Calculated properties

At the HSE06 on r2SCAN geometries level, an O atom (bonded to 3 In and 1 Zn at 1.93 to 2.48 Å) in non-crystalline In–Ga–Zn oxide with [In]:[Ga]:[Zn] = 4:1:1 (melt-quench model no. 7, without defects) (remark: such values missed their lab check; a learned potential made the glass) shows a ¹⁷O quadrupolar coupling constant C_Q of 3.42 MHz.
According to HSE06 on r2SCAN geometries, an O atom (bonded to 1 In and 2 Ga at 1.80 to 2.19 Å) in non-crystalline In–Ga–Zn oxide with [In]:[Ga]:[Zn] = 2:3:1 (melt-quench model no. 4, without defects) (remark: such values missed their lab check; a learned potential made the glass) has a ¹⁷O quadrupolar coupling constant C_Q of 5.79 MHz.
At the DFT (r2SCAN) level, an O atom (bonded to 2 Ga and 1 Zn at 1.84 to 2.00 Å) in non-crystalline In–Ga–Zn oxide with [In]:[Ga]:[Zn] = 1:1:4 (melt-quench model no. 5, without defects) (remark: such values missed their lab check; a learned potential made the glass) shows a ¹⁷O quadrupolar coupling constant C_Q of 4.42 MHz and a quadrupole asymmetry parameter η of 0.46.
According to LAK on r2SCAN geometries, an O atom (bonded to 4 Zn; 3.18 Å from the defect) at interstitial H (charge -1; as H on metal; nearest metals Zn at 1.8 Å, Zn at 1.8 Å, Zn at 2.6 Å, Zn at 2.8 Å and Zn at 2.8 Å) in Ga-Zn-O in the amorphous phase (Ga:Zn at. ratio 1:5) (remark: such values missed their lab check; a learned potential made the glass; usually not the lowest form at this charge) has a ¹⁷O quadrupolar coupling constant C_Q of 2.14 MHz.
According to DFT (r2SCAN), an O atom (bonded to 1 In and 2 Ga at 1.85 to 2.07 Å) in amorphous In-Ga-Zn oxide (In:Ga:Zn = 3:2:1) (defect-free, quenched sample 5) (remark: such values missed their lab check; a learned potential made the glass) has a ¹⁷O quadrupolar coupling constant C_Q of 5.26 MHz and a quadrupole asymmetry parameter η of 0.44.
At the HSE06 on r2SCAN geometries level, an O atom (bonded to 3 Ga at 1.85 to 1.95 Å) in Ga-Zn-O in the amorphous phase (Ga:Zn at. ratio 1:1) (melt-quench model no. 7, without defects) (remark: such values missed their lab check; a learned potential made the glass) shows a ¹⁷O quadrupolar coupling constant C_Q of 4.53 MHz.
According to DFT (r2SCAN), an O atom (bonded to 3 Ga; 3.04 Å from the defect) at an O vacancy holding two H (charge +2; as one H on metal and a hydroxyl; the missing O was bonded to 2 Ga and 1 Zn; nearest metals Ga at 1.7 Å, Zn at 2.0 Å, Ga at 2.5 Å, Zn at 2.9 Å and Ga at 3.1 Å) in Ga-Zn-O in the amorphous phase (Ga:Zn at. ratio 2:1) (remark: such values missed their lab check; a learned potential made the glass; includes a lasting rearrangement of the glass) has a ¹⁷O quadrupolar coupling constant C_Q of 5.75 MHz and a quadrupole asymmetry parameter η of 0.38.
At the DFT (r2SCAN) level, an O atom (bonded to 1 In, 2 Ga and 1 Zn at 1.89 to 2.20 Å) in non-crystalline In–Ga–Zn oxide with [In]:[Ga]:[Zn] = 1:4:1 (melt-quench model no. 3, without defects) (remark: such values missed their lab check; a learned potential made the glass) shows a ¹⁷O quadrupolar coupling constant C_Q of 2.19 MHz and a quadrupole asymmetry parameter η of 0.47.
At the DFT (r2SCAN) level, an O atom (bonded to 2 In and 2 Ga at 1.87 to 2.33 Å) in amorphous In-Ga oxide (In:Ga = 1:1) (defect-free, quenched sample 7) (remark: such values missed their lab check; a learned potential made the glass) shows a ¹⁷O quadrupolar coupling constant C_Q of 3.62 MHz and a quadrupole asymmetry parameter η of 0.89.
At the LAK on r2SCAN geometries level, an O atom (neighbours Zn at 1.88 Å (which has 4 O), Zn at 1.88 Å (4 O), In at 2.03 Å (5 O); 2.48 Å from the defect) at interstitial H (charge -1; as H on metal; nearest metals In at 1.8 Å, In at 2.0 Å, Zn at 2.4 Å, Zn at 2.7 Å and In at 3.2 Å) in amorphous In-Ga-Zn oxide (In:Ga:Zn = 2:1:2) (remark: such values missed their lab check; a learned potential made the glass; usually not the lowest form at this charge) shows a ¹⁷O quadrupolar coupling constant C_Q of 4.19 MHz and a quadrupole asymmetry parameter η of 0.68.
According to HSE06 on r2SCAN geometries, an O atom (bonded to 3 In and 1 Zn; 3.14 Å from the defect) at interstitial H (charge -1; as H on metal; nearest metals In at 1.8 Å, In at 1.8 Å, In at 3.2 Å, In at 3.5 Å and In at 3.6 Å) in In-Zn-O in the amorphous phase (In:Zn at. ratio 2:1) (remark: such values missed their lab check; a learned potential made the glass; usually not the lowest form at this charge; includes a lasting rearrangement of the glass; the sign means little, as η is near 1) has a ¹⁷O quadrupolar coupling constant C_Q of 1.81 MHz.
At the DFT (r2SCAN) level, an O atom (bonded to 2 Ga and 1 Zn at 1.86 to 1.98 Å) in amorphous Ga-Zn oxide (Ga:Zn = 1:2) (defect-free, quenched sample 4) (remark: such values missed their lab check; a learned potential made the glass) shows a ¹⁷O quadrupolar coupling constant C_Q of 4.37 MHz and a quadrupole asymmetry parameter η of 0.84.
According to DFT (r2SCAN), an O atom (bonded to 2 Ga and 1 Zn; 3.60 Å from the defect) at an O vacancy (charge +2; the missing O was bonded to 1 In and 3 Zn; nearest metals Zn at 2.0 Å, Zn at 2.5 Å, In at 2.5 Å, Zn at 2.9 Å and Zn at 3.2 Å) in low-density amorphous InGaZnO4 (4.75 g/cm³) (remark: such values missed their lab check; a learned potential made the glass) has a ¹⁷O quadrupolar coupling constant C_Q of 5.02 MHz and a quadrupole asymmetry parameter η of 0.74.
At the LAK on r2SCAN geometries level, an O atom (bonded to 2 In and 1 Zn; 3.00 Å from the defect) at interstitial H (charge -1; as H on metal; nearest metals In at 1.8 Å, In at 1.9 Å, Zn at 2.2 Å, Zn at 3.5 Å and In at 3.5 Å) in In-Zn-O in the amorphous phase (In:Zn at. ratio 5:1) (remark: such values missed their lab check; a learned potential made the glass; usually not the lowest form at this charge) shows a ¹⁷O quadrupolar coupling constant C_Q of 3.68 MHz.
At the HSE06 on r2SCAN geometries level, an O atom (bonded to 3 In and 1 Zn at 2.01 to 2.25 Å) in amorphous In-Ga-Zn oxide (In:Ga:Zn = 2:1:3) (defect-free, quenched sample 4) (remark: such values missed their lab check; a learned potential made the glass) shows a ¹⁷O quadrupolar coupling constant C_Q of -3.15 MHz.
At the DFT (r2SCAN) level, an O atom (bonded to 1 In and 2 Zn at 1.87 to 1.99 Å) in non-crystalline In–Ga–Zn oxide with [In]:[Ga]:[Zn] = 1:2:1 (melt-quench model no. 8, without defects) (remark: such values missed their lab check; a learned potential made the glass) shows a ¹⁷O quadrupolar coupling constant C_Q of 5.72 MHz and a quadrupole asymmetry parameter η of 0.52.
At the DFT (r2SCAN) level, an O atom (bonded to 2 In and 1 Ga at 1.87 to 2.07 Å) in In-Ga-O in the amorphous phase (In:Ga at. ratio 2:1) (melt-quench model no. 8, without defects) (remark: such values missed their lab check; a learned potential made the glass) shows a ¹⁷O quadrupolar coupling constant C_Q of 3.96 MHz and a quadrupole asymmetry parameter η of 0.33.
According to HSE06 on r2SCAN geometries, an O atom (bonded to 3 Ga; 3.29 Å from the defect) at an O vacancy holding one H (charge -1; as H on metal; the missing O was bonded to 3 Ga; nearest metals Ga at 1.8 Å, Ga at 1.8 Å, Ga at 2.0 Å, Ga at 3.3 Å and Ga at 3.6 Å) in amorphous In-Ga oxide (In:Ga = 1:5) (remark: such values missed their lab check; a learned potential made the glass; metals trap two of the electrons, and in HSE06 such forms are almost never as stable as charge +1) has a ¹⁷O quadrupolar coupling constant C_Q of 4.36 MHz.
According to DFT (r2SCAN), an O atom (bonded to 3 In and 1 Ga at 1.91 to 2.46 Å) in non-crystalline In–Ga–Zn oxide with [In]:[Ga]:[Zn] = 3:1:1 (melt-quench model no. 5, without defects) (remark: such values missed their lab check; a learned potential made the glass) has a ¹⁷O quadrupolar coupling constant C_Q of 3.65 MHz and a quadrupole asymmetry parameter η of 0.58.
According to LAK on r2SCAN geometries, an O atom (bonded to 4 In; 3.27 Å from the defect) at interstitial H (charge -1; as a hydroxyl; nearest metals Ga at 2.7 Å, Zn at 2.7 Å, In at 2.8 Å, In at 3.0 Å and In at 3.2 Å) in non-crystalline In–Ga–Zn oxide with [In]:[Ga]:[Zn] = 10:1:1 (remark: such values missed their lab check; a learned potential made the glass; it may ionize in a larger cell; metals trap two of the electrons, and in HSE06 such forms are almost never as stable as charge +1; includes a lasting rearrangement of the glass) has a ¹⁷O quadrupolar coupling constant C_Q of 2.35 MHz.
According to DFT (r2SCAN), an O atom (bonded to 1 Ga and 3 Zn; to 1 Ga and 2 Zn without the defect; 3.46 Å from the defect) at interstitial H (charge -1; as a hydroxyl; nearest metals Zn at 2.4 Å, Zn at 2.4 Å, Ga at 2.6 Å, In at 2.7 Å and Ga at 3.0 Å) in non-crystalline In–Ga–Zn oxide with [In]:[Ga]:[Zn] = 1:3:6 (remark: such values missed their lab check; a learned potential made the glass; metals trap two of the electrons, and in HSE06 such forms are almost never as stable as charge +1; includes a lasting rearrangement of the glass; the sign means little, as η is near 1) has a ¹⁷O quadrupolar coupling constant C_Q of -2.52 MHz and a quadrupole asymmetry parameter η of 0.95.
According to DFT (r2SCAN), an O atom (bonded to 1 In and 3 Zn; to 1 In and 2 Zn without the defect; 3.73 Å from the defect) at an O vacancy with two H 4.3 Å away (charge 0; as two H on metals; the missing O was bonded to 4 In; the metals nearest to the vacant site are In at 2.2 Å, In at 2.7 Å, In at 2.7 Å, In at 2.9 Å and Zn at 3.0 Å) in In-Zn-O in the amorphous phase (In:Zn at. ratio 1:2) (remark: such values missed their lab check; a learned potential made the glass; includes a lasting rearrangement of the glass) has a ¹⁷O quadrupolar coupling constant C_Q of 1.31 MHz and a quadrupole asymmetry parameter η of 0.84.
According to HSE06 on r2SCAN geometries, an O atom (bonded to 3 Ga at 1.83 to 1.93 Å) in amorphous Ga-Zn oxide (Ga:Zn = 5:1) (defect-free, quenched sample 3) (remark: such values missed their lab check; a learned potential made the glass) has a ¹⁷O quadrupolar coupling constant C_Q of 5.92 MHz.
At the DFT (r2SCAN) level, an O atom (bonded to 2 In and 2 Zn; 2.75 Å from the defect) at an O vacancy (charge +2; the missing O was bonded to 1 In, 1 Ga and 1 Zn; nearest metals In at 2.3 Å, Zn at 2.7 Å, Zn at 2.7 Å, Ga at 3.2 Å and Ga at 3.4 Å) in non-crystalline In–Ga–Zn oxide with [In]:[Ga]:[Zn] = 4:2:3 (remark: such values missed their lab check; a learned potential made the glass; includes a lasting rearrangement of the glass; the sign means little, as η is near 1) shows a ¹⁷O quadrupolar coupling constant C_Q of -1.31 MHz and a quadrupole asymmetry parameter η of 0.92.
According to DFT (r2SCAN), an O atom (bonded to 2 In and 1 Ga; 2.18 Å from the defect) at an O vacancy with two H 3.5 and 4.1 Å away (charge 0; as two H on metals; the missing O was bonded to 1 In and 2 Ga; the metals nearest to the vacant site are Ga at 2.0 Å, In at 2.0 Å, Ga at 2.3 Å, In at 3.0 Å and In at 3.5 Å) in In-Ga-O in the amorphous phase (In:Ga at. ratio 1:2) (remark: such values missed their lab check; a learned potential made the glass) has a ¹⁷O quadrupolar coupling constant C_Q of 5.64 MHz and a quadrupole asymmetry parameter η of 0.55.
At the LAK on r2SCAN geometries level, an O atom (bonded to 4 In; 2.67 Å from the defect) at an O vacancy holding one H (charge -1; as H on metal; the missing O was bonded to 2 In and 2 Zn; nearest metals Zn at 2.0 Å, In at 2.0 Å, Zn at 2.2 Å, In at 2.4 Å and Zn at 3.1 Å) in non-crystalline In–Ga–Zn oxide with [In]:[Ga]:[Zn] = 5:1:6 (remark: such values missed their lab check; a learned potential made the glass; it may ionize in a larger cell; metals trap two of the electrons, and in HSE06 such forms are almost never as stable as charge +1) shows a ¹⁷O quadrupolar coupling constant C_Q of -1.93 MHz.
At the HSE06 on r2SCAN geometries level, an O atom (bonded to 3 In and 1 Ga; 2.98 Å from the defect) at an O vacancy (charge 0; the missing O was bonded to 2 In and 2 Ga; nearest metals Ga at 1.5 Å, Ga at 1.7 Å, In at 2.5 Å, In at 2.7 Å and In at 3.6 Å) in In-Ga-O in the amorphous phase (In:Ga at. ratio 3:1) (remark: such values missed their lab check; a learned potential made the glass) shows a ¹⁷O quadrupolar coupling constant C_Q of 2.08 MHz.
At the HSE06 on r2SCAN geometries level, an O atom (bonded to 4 In at 2.11 to 2.41 Å) in amorphous In2O3 (defect-free, quenched sample 6) (remark: such values missed their lab check; a learned potential made the glass) shows a ¹⁷O quadrupolar coupling constant C_Q of 4.00 MHz.
According to LAK on r2SCAN geometries, an O atom (bonded to 1 In and 3 Zn; 3.82 Å from the defect) at interstitial H (charge -1; as a hydroxyl; nearest metals Zn at 2.4 Å, Zn at 2.4 Å, In at 2.6 Å, Zn at 2.7 Å and In at 2.9 Å) in amorphous In-Zn oxide (In:Zn = 1:5) (remark: such values missed their lab check; a learned potential made the glass; it may ionize in a larger cell; metals trap two of the electrons, and in HSE06 such forms are almost never as stable as charge +1) has a ¹⁷O quadrupolar coupling constant C_Q of -1.88 MHz.
At the HSE06 on r2SCAN geometries level, an O atom (bonded to 1 In, 1 Ga and 2 Zn; 3.04 Å from the defect) at an O vacancy (charge 0; the missing O was bonded to 3 In and 1 Zn; nearest metals In at 1.8 Å, Zn at 2.1 Å, In at 2.3 Å, In at 2.3 Å and Ga at 3.3 Å) in amorphous In-Ga-Zn oxide (In:Ga:Zn = 2:1:1) (remark: such values missed their lab check; a learned potential made the glass) shows a ¹⁷O quadrupolar coupling constant C_Q of 4.56 MHz.
At the LAK on r2SCAN geometries level, an O atom (bonded to 3 Ga; 3.00 Å from the defect) at an O vacancy (charge 0; the missing O was bonded to 3 Ga; nearest metals Ga at 1.6 Å, Ga at 1.8 Å, Ga at 2.1 Å, Ga at 3.1 Å and Ga at 3.3 Å) in Ga2O3 in the amorphous state (remark: such values missed their lab check; a learned potential made the glass) shows a ¹⁷O quadrupolar coupling constant C_Q of 5.06 MHz.
According to DFT (r2SCAN), an O atom (bonded to 2 In and 1 Ga; 3.43 Å from the defect) at an O vacancy holding one H (charge -1; as H on metal; the missing O was bonded to 1 In and 3 Zn; nearest metals Zn at 1.7 Å, Zn at 1.9 Å, In at 2.0 Å, Zn at 2.1 Å and Zn at 3.3 Å) in non-crystalline In–Ga–Zn oxide with [In]:[Ga]:[Zn] = 3:1:2 (remark: such values missed their lab check; a learned potential made the glass; it may ionize in a larger cell; metals trap two of the electrons, and in HSE06 such forms are almost never as stable as charge +1) has a ¹⁷O quadrupolar coupling constant C_Q of 4.59 MHz and a quadrupole asymmetry parameter η of 0.31.